Task: estimate the r2SCAN result for GaP with 40% GaAs, doped with 10^19.9 cm⁻³ Be, grown at 1000 °C with anion share 0.4.
Answer: base-10 logarithm of the hole concentration per cm³ 19.90, log10 of the compensating charge concentration in cm⁻³ 15.25, log10 of the solubility limit in cm⁻³ 20.45 and thermodynamic supersaturation -0.304 eV